We ran r2SCAN meta-GGA on InIrS in Pmn21, orthorhombic and found that its crystal density is 10.20 g/cm3, its cohesive energy is 4.52 eV atom⁻¹ and its density of states at the Fermi energy is 0.10 per eV per atom.

When Mn3OsO6 in R3, rhombohedral is calculated with r2SCAN+rVV10, the crystal density is 7.09 g/cm3, the E_hull (compound itself excluded from the hull) is 108 meV/atom, the cohesive energy is 5.37 eV atom⁻¹ and the density of states at the Fermi energy is 0.33 per eV per atom.

We ran r2SCAN meta-GGA on MgSn(BO3)2 in R-3c and found that its crystal density is 4.40 g/cm3, its E_hull (compound itself excluded from the hull) is 48 meV/atom and its cohesive energy is 5.91 eV atom⁻¹.

We ran r2SCAN+U on Ag3W3F22 in P4/m, tetragonal and found that its crystal density is 4.06 g/cm3.

We ran r2SCAN meta-GGA on Ag3AsCl6 in P21/m, monoclinic and found that its crystal density is 4.00 g/cm3, its E_hull (compound itself excluded from the hull) is 24 meV/atom and its cohesive energy is 2.63 eV atom⁻¹.

We ran r2SCAN meta-GGA on SnTa3S6 in P63/mcm and found that its crystal density is 6.70 g/cm3, its E_hull (compound itself excluded from the hull) is -39 meV/atom, its cohesive energy is 5.62 eV atom⁻¹ and its density of states at the Fermi energy is 0.25 per eV per atom.

We ran DFT (PBE) on Hf3Co2Si3 in Cmcm and found that its crystal density is 10.06 g/cm3, its E_hull (compound itself excluded from the hull) is 7 meV/atom, its cohesive energy is 6.21 eV atom⁻¹ and its density of states at the Fermi energy is 0.86 per eV per atom.

We ran r2SCAN meta-GGA on Sr2Ni3Sb2O12 in C2/m and found that its crystal density is 5.13 g/cm3, its E_hull (compound itself excluded from the hull) is 33 meV/atom and its cohesive energy is 4.73 eV atom⁻¹.

We ran r2SCAN meta-GGA on ZnAl2S4 in I-4, tetragonal and found that its crystal density is 2.82 g/cm3, its E_hull (compound itself excluded from the hull) is -23 meV/atom and its cohesive energy is 4.12 eV atom⁻¹. Experiment gives ZnAl2S4 (P63mc) a density of 2.6 g/cm³.

When CdSbO2Cl in P21/m, monoclinic is calculated with r2SCAN meta-GGA, the crystal density is 5.52 g/cm3, the E_hull (compound itself excluded from the hull) is -42 meV/atom and the cohesive energy is 3.54 eV atom⁻¹.

When Tl4Ni3Cl10 in I4/mmm is calculated with r2SCAN+U+rVV10, the crystal density is 5.57 g/cm3 and the E_hull (compound itself excluded from the hull) is 26 meV/atom.

We ran DFT (PBE) on TaW3Ni in P4/nmm, tetragonal and found that its crystal density is 16.98 g/cm3, its E_hull (compound itself excluded from the hull) is 18 meV/atom, its cohesive energy is 7.74 eV atom⁻¹ and its density of states at the Fermi energy is 0.36 per eV per atom.